Computed values

compound, space group, case, theory, remark, result
Cl on the N sublattice at the Σ5 symmetric tilt grain boundary with (210) boundary plane and [001] tilt axis in rock-salt TiN, -, one solute per 0.80 nm² of boundary area, DFT (r2SCAN), not checked against measurements; may not be fully relaxed, Rice-Wang change in the work of separation per solute atom (negative if embrittling) (solute left where the cleavage finds it) -1.48 eV; change in the work of separation per area (solute left where the cleavage finds it) -0.30 J/m²; free-surface segregation energy from a substitutional site in bulk TiN (negative if bound) (solute left where the cleavage finds it) -4.19 eV
an O vacancy near the interface of SiO2 on relaxed Si0.25Ge0.75(001), -, "1.4 Å into the amorphous SiO2 from interface 1, total charge 0, reaction: Si-Si + H2 → Si-H + H-Si", HISS, one path at one site in one model; the products have a lower arrangement; not checked against measurements, reverse barrier 1.98 eV
V_N near the Si3N4/Al0.25Ga0.75N interface on the polar faces of Al0.25Ga0.75N, -, "in Al0.25Ga0.75N, 1.4 Å from the metal-polar Al0.25Ga0.75N(0001)/Si3N4 interface (no. 1)", HISS, one site in one model; shallow levels aren't counted, stable charge with the Fermi level at the VBM of Al0.25Ga0.75N 3 e; stable charge with the Fermi level at the CBM of Al0.25Ga0.75N -1 e
2H-MoTe2 (P63/mmc) substitutionally doped with antimony to 2.6×10²⁰ cm⁻³ (1% of the tellurium sites), -, "layered bulk, ordered array of neutral dopants, undoped r2SCAN+rVV10 cell", r²SCAN on r²SCAN+rVV10 geometries, not checked against measurements, change from spin-orbit coupling in the Fermi level's depth in the band (undoped host with as many holes in rigid bands) -0.013 eV
Rh in place of one Pt atom 1.0 Å below the Si-terminated PtSi(011) surface, -, axes b < a < c, r²SCAN+rVV10 on rescaled rev-vdW-DF2 geometries, the same calculation in rev-vdW-DF2 missed its lab check on pure metals, "substitution energy (Rh taken from solid Rh, Pt returned to solid Pt) -0.28 eV; segregation energy (from the like site 4.0 Å deep, negative if this site is favored) 0.28 eV"
4H-carborundum, -, "complex formed by a substitutional chlorine impurity at the carbon site and a substitutional phosphorus impurity at the carbon site, 4H polytype, charge 0, Cs symmetry, local vibrational mode: the 2nd highest of 3, in a phonon gap", DFT (r2SCAN), -, "share of the mode's kinetic energy (on the defect's P) 0.26; share of the mode's kinetic energy (on a nearby C, the higher in share of 2 such) 0.19; share of the mode's kinetic energy (on a nearby C, the lower in share of 2 such) 0.14; share of the mode's kinetic energy (on a Si 2.09 Å from the defect's P) 0.07; share of the mode's kinetic energy (on a Si 2.12 Å from the defect's P, the higher in share of 2 such) 0.07; share of the mode's kinetic energy (on a Si 2.12 Å from the defect's P, the lower in share of 2 such) 0.02"
reaction AlH(Cp)* → Al(Cp)* + H* on Al/Ru-terminated RuAl(110), -, -, optB88-vdW//rev-vdW-DF2, "the same calculation in rev-vdW-DF2 missed its lab check; an adsorbate's ring lies on the surface, and has nearly left its metal; the top lies below the separated reactants or products", activation barrier from the adsorbed reactant 0.04 eV
amorphous SiO2 with 4.1 F per nm², -, "Al atom (bonded to 3 Cl, and to O of the surface) of intact adsorbed AlCl3, coverage 0.69 per nm²", HSE06 ΔSCF on r²SCAN+rVV10 geometries, "its lab check passed, but had no case like this; one small patch, and a learned potential made the glass; the surface is metastable, as it has a lower form; its calibration, in a metal, may not carry over", "core-level Al 2p3/2 binding energy (from the vacuum level of the adsorbate-free surface, calibrated to one measured line) 80.99 eV"
amorphous Ga2O3, -, "O atom (of a hydroxyl; neighbours Ga at 1.89 Å (which has 5 O), Ga at 1.99 Å (4 O); H at 0.987 Å; 0.99 Å from the defect) at interstitial H (charge -1; as a hydroxyl; nearest metals Ga at 2.4 Å, Ga at 2.5 Å, Ga at 2.7 Å, Ga at 2.7 Å and Ga at 2.8 Å)", LAK on r²SCAN geometries, "such values missed their lab check; a learned potential made the glass; metals trap two of the electrons; the sign means little, as η is near 1", quadrupole coupling C_Q of ¹⁷O -5.30 MHz; field-gradient asymmetry η 0.78
hydroxylated α-Al2O3(0001) with 15.3 bridging OH per nm², -, "reaction O-H* + Ge(OEt)4 → O-Ge(OEt)3* + EtOH (first ligand exchange), A_cell = 1.37 nm²", transition-state theory on HSE06-D3(BJ)//r²SCAN+rVV10, r2SCAN+rVV10 missed its lab check on barriers, "log10 of the rate constant of crossing the barrier in s⁻¹ (from the adsorbed state, 100 °C) 8.8; log10 of the rate constant of crossing the barrier in s⁻¹ (from the adsorbed state, 200 °C) 9.6; log10 of the rate constant of crossing the barrier in s⁻¹ (from the adsorbed state, 300 °C) 10.1; log10 of the rate constant of crossing the barrier in s⁻¹ (from the adsorbed state, 400 °C) 10.5"
bare m-ZrO2(001) surface, -, "ordered monolayer of the alcohol C10H5F17O (R-OH → RO* + H*, R = 1H,1H,2H,2H-perfluorodecyl, H* on a surface anion), packing density 1.86 molecules/nm², 1 per supercell", r²SCAN+rVV10 on rev-vdW-DF2 geometries, this kind of calculation missed its lab check; such changes were mostly too negative; the surface may rebuild to a lower form; the reference surface relaxed to a lower form, "change in work function on coating (the step in the vacuum level, with no band bending) -0.71 eV"
clean Rh(111) surface, -, "band of the rock of CH3 bonded to C (mixed with the twist of CH2 bonded to C and two Rh; scissor of CH2 bonded to C and two Rh; the highest in wavenumber of 3 such; one mode per cell) at the reacting site before the step Et* + H* → C2H6 (earlier: C2H6 dissociates at a bond to H), 1.0 nm² per periodic cell", rev-vdW-DF2, such values missed their lab check in r2SCAN+rVV10, harmonic wavenumber 1113 cm-1
interstitial O near the a-HfO2/a-Al2O3 interface, -, "inside the amorphous HfO2 film, 3.1 Å off interface 1, +2 state bonded to 2 hafnium and 1 oxygen, -2 state bonded to 3 hafnium", DFT (r2SCAN), one site in one model; includes a wider rearrangement of the stack; the defect moves or rebonds away from this site; not converged with the cell's size; the same calculation in HSE06 missed its lab check, effective correlation energy U (charge 0) 1.10 eV; effective correlation energy U (charge -1) -0.29 eV
4H-SiC(0001)/Al2O3 interface structure, -, O atom (bonded to 3 Al at 1.74 to 1.92 Å; 2.2 Å from the defect's centre; 5.0 Å into the amorphous Al2O3 from the interface at the Si face (0001) of 4H-SiC) at an O vacancy (charge +2; 5.3 Å into the amorphous Al2O3 from the interface at the C face (000-1) of 4H-SiC) in a stack, HSE06 ΔSCF, atoms' shifts narrowly missed their lab check; one small model of the interface; includes a wider rearrangement of the stack; not converged with the cell's size, core-level O 1s binding-energy shift (relative to the mean line inside the amorphous Al2O3 without the defect) 0.98 eV
C-for-O substitution with extra H near the interface of a-SiO2 capping a-InGaZnO4 (model 2), -, "in the amorphous SiO2, 1.7 Å away from interface 1", hybrid DFT (HSE06), one site in one model; the passivant doesn't stay bonded at the defect; includes a wider rearrangement of the stack; an unsure charge correction; this method missed its lab check, transition level above valence band of amorphous InGaZnO4 (+4/+1) 1.54 eV
indium monophosphide, #216, "P recoil, single 14.3 eV recoil along [-0.2 -1 -0.57] in a 144-atom cell at 0 K, 4-fold In coordination, launched 29° from the vector to a bonded neighbour, initial line of flight passing 1.2 Å from the In atom 2.2 Å ahead", RPBE on r²SCAN geometries, not checked against measurements, energy stored in the relaxed damage 4.62 eV
RuCp2/Ru(0001) (clean surface), -, 0.99 intact molecules per nm², r²SCAN+rVV10, "this method missed its lab check; partly dissociated, with a bond stretched by over 18%", adsorption energy (negative if bound) -2.86 eV
amorphous In-Ga-Zn oxide (In:Ga:Zn = 1:2:1), -, nearest metal to an H on metal at interstitial H (charge -1), HSE06 ΔSCF on r²SCAN geometries, not checked against measurements; a learned potential made the glass; some sites include a lasting rearrangement of the glass; most sites probably have a lower form, scatter (1σ) of the core-level In 3d binding-energy shift (over 4 sites where that is In) 0.35 eV
gaseous AlCl2(StBu), -, name: (tert-butanethiolato)dichloroaluminium, G0W0@ωB97X-D3(BJ)//ωB97X-D3(BJ), not checked against measurements, "binding energy of occupied level 14 (counted from the highest, with levels of like energy grouped) 16.0 eV; binding energy of occupied level 15 (counted from the highest, with levels of like energy grouped) 18.3 eV; binding energy of occupied level 16 (counted from the highest, with levels of like energy grouped) 21.9 eV; binding energy of occupied level 17 (counted from the highest, with levels of like energy grouped) 22.7 eV; binding energy of occupied level 18 (counted from the highest, with levels of like energy grouped) 25.1 eV; binding energy of occupied level 19 (counted from the highest, with levels of like energy grouped) 26.2 eV"
Zn/Hf co-substituted wurtzite AlN with cation-site fractions of 16.7% Zn and 16.7% Hf, -, "(0001) film, -2% biaxial strain, Al32Zn8Hf8N48 SQS cell, homogeneous polarization switching via the h-BN-like structure", DFT-PBEsol, not checked against measurements, "switching barrier 420.7 meV per formula unit; energy of the reversed state relative to the start, with the dopants left in place -7.8 meV per formula unit; spontaneous polarization (half the charge switched along c) 131.3 μC/cm²"
"hydroxylated monoclinic HfO2(-111), with 2.3 terminal OH and 2.3 bridging OH per nm²", -, "band of the Hf-O stretch of OH bonded to Hf (one mode per cell) at the reacting site after the step O-H* + O-Hf(OH)3* → (O)2Hf(OH)2* + H2O (earlier: HfCl4 binds at O-H and loses Cl as HCl, then H2O replaces the grafted group's Cl with OH, releasing HCl (three times)), 1.3 nm² cell", rev-vdW-DF2, not checked against measurements; the product may have lower forms, "infrared intensity (per cell, field normal to the surface) 110 km/mol"
amorphous In-Ga-Zn oxide (In:Ga:Zn = 5:1:6), -, "90 O atoms, defect-free, quenched sample 5", DFT (r2SCAN), not checked against measurements; a learned potential made the glass, "mean initial-state O 1s binding-energy shift (of the 4 bonded to 2 In, 1 Ga and 1 Zn, relative to the mean of all) 0.11 eV; mean initial-state O 1s binding-energy shift (of the 9 bonded to 2 In and 1 Zn, relative to the mean of all) -0.25 eV; mean initial-state O 1s binding-energy shift (of the 20 bonded to 2 In and 2 Zn, relative to the mean of all) -0.04 eV; mean initial-state O 1s binding-energy shift (of the 5 bonded to 3 In, relative to the mean of all) -0.48 eV; mean initial-state O 1s binding-energy shift (of the 14 bonded to 3 In and 1 Zn, relative to the mean of all) 0.08 eV; mean initial-state O 1s binding-energy shift (of the 4 bonded to 1 In, 1 Ga and 1 Zn, relative to the mean of all) 0.21 eV"
perovskite SrZrO3 with 1 La for Sr and 1 N for O in 8 formula units, -, "lowest arrangement found, stress-free, space group Pm, pseudocubic axes a ≤ b ≤ c", DFT (LDA), the same calculation in PBEsol on the r2SCAN+rVV10 structure missed its lab check, optical permittivity along a 4.86; optical permittivity along b 4.85; optical permittivity along c 4.97
GaN(0001) covered with ¾ Cl per top-layer Ga, -, "recoil ejection of N from the surface, outward normal impulse on the nitrogen atom, bound to the surface via 4 gallium neighbors and recessed 2.76 Å from the highest atom, recoil energy 12.44 eV, one trajectory in a 1.05 nm² cell at 0 K", r²SCAN molecular dynamics, -, greatest force pulling the N back 4.77 eV/Å; rise of the N at the greatest force 1.34 Å; angle of its flight from the normal (as the N comes clear) 17 degrees; kinetic energy of its lateral motion (as the N comes clear) 0.09 eV; kinetic energy of the slab (as the N comes clear) 1.33 eV; largest displacement in the slab (as the N comes clear) 1.21 Å
reaction Co(acac)2(g) + 16 N2O(g) → Co(s) + 10 CO2(g) + 7 H2(g) + 16 N2(g), -, acac: acetylacetonate, ωB97M(2) with measured sublimation enthalpies, the same calculation in ωB97M-V missed its lab check, reaction enthalpy at 298 K -46.37 eV
"amorphous mixed oxide of indium, gallium and zinc in the atomic proportions 2:1:3", -, "In atom (bonded to 6 O at 2.10 to 2.37 Å), quenched, defect-free, sample ID 3", HSE06 on r²SCAN geometries, "such values missed their lab check, which had only other elements; a learned potential made the glass; the sign means little, as η is near 1", quadrupole coupling C_Q of ¹¹⁵In 198 MHz
clean GaAs(110), -, "etch step ClF3(g) → ClF (on 1 As) + 2 F (each on 1 Ga) (ClF3 breaking its Cl-F bond), A_cell = 1.35 nm²", HSE06-D3(BJ)//r²SCAN+rVV10, "its k-points omit Γ, so the gap may be too wide", "calculated gap of the thin slab with its surface states (before the step) 2.03 eV; highest occupied level of the slab (before the step, relative to vacuum) -5.70 eV; lowest unoccupied level of the slab (before the step, relative to vacuum) -3.67 eV"
amorphous In-Ga oxide (In:Ga = 1:1), -, "In atom (bonded to 6 O at 2.12 to 2.31 Å), defect-free, quenched sample 8", DFT (r2SCAN), "such values missed their lab check, which had only other elements; a learned potential made the glass", quadrupole coupling C_Q of ¹¹⁵In -205 MHz; field-gradient asymmetry η 0.62
a-La2Si2O7, -, "one triplet O2 molecule, at one cell's bottleneck, in a ring of 4 La and 4 O atoms, centred 1.38 Å from the nearest atom of the undisturbed glass, closest contact O to O 2.40 Å", rev-vdW-DF2 on r²SCAN+rVV10 geometries, not checked against measurements; a learned potential made the glass; bonds of the glass change; the search can miss sites where the gas takes an electron or reacts, "barrier to permeation (highest point of the easiest path through the glass, relative to the free gas) 1.76 eV; barrier to diffusion (highest point of the easiest path through the glass, relative to the lowest site) 1.19 eV"
γ-InSe (R3m) doped with Br on 3.12% of the Se sites (5.3×10²⁰ cm⁻³), -, "layered bulk crystal, neutral dopants repeated periodically, site touching 3 In in the upper half of its layer along z, lattice constants of the undoped crystal (r2SCAN+rVV10), site symmetry 3m, SOC excluded", LAK on r²SCAN+rVV10 geometries, "not checked against measurements; another form is close in energy, and other methods may prefer it", "band velocity relative to the undoped band's (corrected for the array's band folding, at the Fermi surface) 0.97; spectral weight kept by the unfolded band (at the Fermi surface) 96 %; share of the band on Br (at the Fermi surface) 2.3 %; share of the band on the replaced atom before doping (at the Fermi surface) 1.2 %"
on-surface decomposition of Al(CH3CH(CH2)CH3)3Cl* to Al(CH3CH(CH2)CH3)3* and Cl* on Al/Cu-terminated η2-CuAl(001) (b < c < a convention), -, -, harmonic transition-state theory on optB88-vdW//rev-vdW-DF2, the same calculation in rev-vdW-DF2 missed its lab check on barriers, log10 of the forward rate constant in s⁻¹ (200 °C) 6.9; log10 of the forward rate constant in s⁻¹ (300 °C) 8.0; log10 of the forward rate constant in s⁻¹ (400 °C) 8.8
Zr in place of one Mo atom 1.7 Å below the Si-terminated hexagonal MoSi2(10-11) surface, -, -, rev-vdW-DF2, -, height of Zr above the clean surface's top atoms -1.34 Å; displacement of Zr from the lattice site 0.34 Å; distance from Zr to the nearest Si 2.64 Å; distance from Zr to the nearest Mo 3.18 Å; Bader charge of Zr 1.25 e; largest displacement of a host atom 0.30 Å